DFT results

formula & system & theory & softest optical mode frequency at q = 0 (negative if unstable) [cm^-1] \\
\hline
ordered W₀.₅Mo₀.₅S₂ & nanosheet, lattice fixed to that of WMoSe₄ & DFT (PBE) & 129.9 \\